{"formula": "cubic CTa", "sg": "Fm-3m", "case": "Re diffusing interstitially", "xc": "DFT-r2SCAN", "Bader charge of Re (in the lowest state) [e]": 0.37, "magnetic moment of Re (in the lowest state) [μB]": 0, "relaxation volume (in the lowest state) [Å³]": 27.0, "shortest Re-C distance (in the lowest state) [Å]": 1.97, "shortest Re-Ta distance (in the lowest state) [Å]": 2.25}
{"formula": "tetragonal Al3Ru2", "sg": "I4/mmm", "case": "substitutional Re impurity at the Al site, lowest-energy inequivalent site", "xc": "DFT-r2SCAN", "Bader charge of Re [e]": 0.14, "magnetic moment of Re [μB]": 0, "relaxation volume [Å³]": 1.9, "shortest Re-Ru distance [Å]": 2.62, "shortest Re-Al distance [Å]": 2.84}
{"formula": "2H-Se2W", "case": "substitutional Re impurity at the W site complexed with a substitutional Cl impurity at the Se site, 2H polytype, at the measured lattice, charge 0, atom: Re with 5 Se at 2.44 to 2.51 Å and 1 Cl at 3.15 Å, part of the defect", "xc": "DFT-r2SCAN", "Bader charge of Re (ground state) [e]": 0.53}
{"formula": "Re substituting for Ru in amorphous Ru37Ta37N26", "case": "site average", "xc": "DFT-r2SCAN", "remark": "a learned potential made the glass", "Bader charge of Re [e]": -0.35, "Bader volume of Re [Å³]": 17.5, "magnetic moment of Re [μB]": 0, "distance from Re to its nearest atom [Å]": 2.27}
{"formula": "orthorhombic Ni2Si", "sg": "Pnma", "case": "substitutional Re impurity at the Si site", "xc": "DFT-r2SCAN", "Bader charge of Re [e]": 0.24, "magnetic moment of Re [μB]": 0, "relaxation volume [Å³]": 5.6, "shortest Re-Ni distance [Å]": 2.40, "shortest Re-Si distance [Å]": 2.86}